First-principles data

Q: What does DFT (r2SCAN) give for the ThCeO₄(0001) surface [R3̄m]?
A: The IP is 6.26 eV.

Q: What does DFT (r2SCAN) give for the (102) surface of CdZn3O4 [P21]?
A: The IP is 5.74 eV.